First-principles data

## tetragonal SrOs2P2 (space group #139)
DFT (r2SCAN) results
Fermi-level DOS projected onto Sr 4d orbitals (per eV per Sr atom): 0.15
Fermi-level DOS projected onto Os 5d orbitals (per eV per Os atom): 0.48
Fermi-level DOS projected onto P 3p orbitals (per eV per P atom): 0.19